{"formula": "Ir(111) surface step EtC₅H₄(a) + O(a) → cyclo[C(CHCH3)CHCHCHCH](a) + OH(a)", "xc": "RPBE//rev-vdW-DF2", "remark": "the barrier may be too low, as DFT didn't follow the whole path", "activation barrier from the separately adsorbed reactants [eV]": 1.02}
{"formula": "NbCl5* + SiCl3* → NbCl4* + SiCl4* step on the (10-12) surface of NbSi2 with Si termination", "xc": "RPBE//rev-vdW-DF2", "remark": "the surface itself rearranges; a much lower path may exist; further bonds break past the saddle", "activation barrier from the separately adsorbed reactants [eV]": 1.53}
{"formula": "surface reaction N2H4(ads) + F(ads) → NH2NH(ads) + HF(ads) on N/Ti-terminated TiN(100)", "xc": "r²SCAN+rVV10//rev-vdW-DF2", "remark": "the same calculation in rev-vdW-DF2 missed its lab check; freeing the products takes more than this barrier; only an estimate, as no saddle converged; a reactant or product has no intact minimum", "activation barrier from the separately adsorbed reactants [eV]": 1.27}
{"formula": "cyclo[CCCH2CH2CCCH2CH]* + O* → cyclo[CCCH2CH2CCCHCH]* + OH* on Ru(0001)", "xc": "r²SCAN+rVV10//rev-vdW-DF2", "remark": "the same calculation in rev-vdW-DF2 missed its lab check", "activation barrier from the separately adsorbed reactants [eV]": 1.73}
{"formula": "reaction Hf(N(CH3)2)2(NH2)* + H* → Hf(N(CH3)2)(NH2)* + HN(CH3)2* on Hf/N-terminated HfN(100)", "xc": "optB88-vdW//rev-vdW-DF2", "remark": "the same calculation in rev-vdW-DF2 missed its lab check; the program warned about an electronic state; a lower minimum lies just before the saddle; only an estimate, as no saddle converged", "activation barrier from the separately adsorbed reactants [eV]": 1.62}
{"formula": "the reaction AlH(CH3)2F* + RhF5* → Al(CH3)2F* + RhHF5* on Al/Rh-terminated RhAl(110)", "xc": "rev-vdW-DF2", "remark": "this method missed its lab check; a pose with a barely broken bond is lower; only an estimate, as no saddle converged; further bonds break past the saddle; the top lies below the separated reactants or products", "activation barrier from the separately adsorbed reactants [eV]": 0.46}
{"formula": "CH3NCH2* + O* → CH3NCH* + OH* on Mo(111)", "xc": "r²SCAN+rVV10//rev-vdW-DF2", "remark": "the same calculation in rev-vdW-DF2 missed its lab check", "activation barrier from the separately adsorbed reactants [eV]": 1.09}
{"formula": "the reaction Si2H6* + Cl* → SiH3SiH2* + HCl* on Si-terminated tetragonal MoSi2(112)", "xc": "optB88-vdW//rev-vdW-DF2", "remark": "the same calculation in rev-vdW-DF2 missed its lab check", "activation barrier from the separately adsorbed reactants [eV]": 1.51}
{"formula": "the reaction MoO(NH)(OH)* + H* → MoO(NH)* + H2O* on Mo/N-terminated β-Mo2N(001)", "xc": "RPBE//rev-vdW-DF2", "activation barrier from the separately adsorbed reactants [eV]": 1.31}
{"formula": "reaction Al(CH3CH(CH2)CH3)3Cl* + TiCpCl2* → Al(CH3CH(CH2)CH3)2Cl* + Ti(CH3CH(CH2)CH3)CpCl2* on Al-terminated Al3Ti(110)", "xc": "RPBE//rev-vdW-DF2", "remark": "further bonds break past the saddle", "activation barrier from the separately adsorbed reactants [eV]": 2.06}
{"formula": "SiCH3* + H* → CH4* + Si* on an Si-terminated NiSi2(111) slab", "xc": "RPBE//rev-vdW-DF2", "activation barrier from the separately adsorbed reactants [eV]": 1.92}
{"formula": "reaction Rh(CH2CHCHCH2)(Cp)* + O* → Rh(CH2CHCCH2)(Cp)* + OH* on Rh(111)", "xc": "optB88-vdW//rev-vdW-DF2", "remark": "the same calculation in rev-vdW-DF2 missed its lab check", "activation barrier from the separately adsorbed reactants [eV]": 1.59}
{"formula": "CH3C(CH2)N* + O* → CH3C(CH)N* + OH* on Co(0001)", "xc": "rev-vdW-DF2", "remark": "this method missed its lab check", "activation barrier from the separately adsorbed reactants [eV]": 1.13}
{"formula": "reaction NH3* + O* → NH2* + OH* on Ni/Si-terminated NiSi(010) (axes b < a < c)", "xc": "r²SCAN+rVV10//rev-vdW-DF2", "remark": "the same calculation in rev-vdW-DF2 missed its lab check", "activation barrier from the separately adsorbed reactants [eV]": 0.59}
{"formula": "IrCl3(ad) + SiI3(ad) → IrCl2(ad) + SiClI3(ad) on IrSi(011) (Si termination, b < a < c)", "xc": "rev-vdW-DF2", "remark": "this method missed its lab check; a bond is so stretched that an adsorbate may be little more than its pieces; a lower path, on which other bonds change too, may exist; the barrier may be far too high, as the path may not begin at the reactant's lowest pose; further bonds break past the saddle", "activation barrier from the separately adsorbed reactants [eV]": 1.15}
{"formula": "CH3N(CH2)CHC(CH2)O* + O* → CH2N(CH2)CHC(CH2)O* + OH* on Cu(111)", "xc": "RPBE//rev-vdW-DF2", "activation barrier from the separately adsorbed reactants [eV]": 0.62}
{"formula": "the reaction TiBr4* + Si* → TiBr3* + SiBr* on Si-terminated C54-TiSi2(111)", "xc": "r²SCAN+rVV10//rev-vdW-DF2", "remark": "the same calculation in rev-vdW-DF2 missed its lab check; the surface itself rearranges; the barrier may be too low, as DFT didn't follow the whole path", "activation barrier from the separately adsorbed reactants [eV]": 0.43}
{"formula": "the reaction ScHBr2* + H* → ScBr2* + H2* on Al/Sc-terminated Al3Sc(111)", "xc": "optB88-vdW//rev-vdW-DF2", "remark": "the same calculation in rev-vdW-DF2 missed its lab check; the saddle is only one stage's, and another may be higher; DFT didn't follow the whole path", "activation barrier from the separately adsorbed reactants [eV]": 0.90}
{"formula": "surface step Al(C2H5)3Cl* + NiCl* → Al(C2H5)2Cl* + Ni(C2H5)Cl* on the Al/Ni-terminated (110) face of NiAl", "xc": "rev-vdW-DF2", "remark": "this method missed its lab check; only an estimate, as no saddle converged", "activation barrier from the separately adsorbed reactants [eV]": 0.05}
{"formula": "WO2Cl2* + Zn* → WO2Cl* + ZnCl* on W(110)", "xc": "optB88-vdW//rev-vdW-DF2", "remark": "the same calculation in rev-vdW-DF2 missed its lab check; a pose with a barely broken bond is lower; only an estimate, as no saddle converged", "activation barrier from the separately adsorbed reactants [eV]": 0.23}
{"formula": "reaction Mo(Cp)* + H* → Mo* + CpH* on Si-terminated Mo3Si(110)", "xc": "RPBE//rev-vdW-DF2", "remark": "a lower minimum lies just before the saddle; only an estimate, as no saddle converged", "activation barrier from the separately adsorbed reactants [eV]": 2.74}
{"formula": "the reaction HI* + O* → OH* + I* on Si-terminated TaSi2(10-12)", "xc": "r²SCAN+rVV10//rev-vdW-DF2", "remark": "the same calculation in rev-vdW-DF2 missed its lab check; the surface itself rearranges", "activation barrier from the separately adsorbed reactants [eV]": 0.08}
{"formula": "the reaction NH* + O* → OH* + N* on Si-terminated PtSi(011) (axes b < a < c)", "xc": "optB88-vdW//rev-vdW-DF2", "remark": "the same calculation in rev-vdW-DF2 missed its lab check; the surface itself rearranges; the barrier may be too low, as DFT didn't follow the whole path", "activation barrier from the separately adsorbed reactants [eV]": 1.31}
{"formula": "reaction of adsorbed Ni(CH2CHCH2)2 with adsorbed H to give adsorbed Ni(CH2CHCH2) and adsorbed CH3CHCH2 on Ni-terminated δ-Ni2Si(100), indexed with b < a < c", "xc": "optB88-vdW//rev-vdW-DF2", "remark": "the same calculation in rev-vdW-DF2 missed its lab check; the barrier may be far too high, as the path may not begin at the reactant's lowest pose", "activation barrier from the separately adsorbed reactants [eV]": 0.57}